Simulation summary

Within HISS, carbon substituting for oxygen together with added hydrogen near the amorphous Al2O3/amorphous InGaZn4O7 interface (1.9 Å into the amorphous InGaZn4O7 from interface 1) (remark: one site in one model; one charge is only metastable; the glass itself may hold the carrier; the passivant doesn't stay bonded at the defect; includes a wider rearrangement of the stack; an unsure charge correction; the same calculation in HSE06 missed its lab check) is found to have a +7/+5 trap level above the valence band edge of amorphous InGaZn4O7 of 3.80 eV and a +5/+4 trap level above the valence band edge of amorphous InGaZn4O7 of 4.17 eV.